According to DD-PBE0 on HSE06 geometries, an Al vacancy in theta-Al2O3 (charge -2, spin 1/2, on the Al site with 4 O at a mean 1.77 Å, about Cs symmetry) has an integrated spin density summed over all Al sites of -0.01 electrons and an integrated spin density summed over all O sites of 1.01 electrons.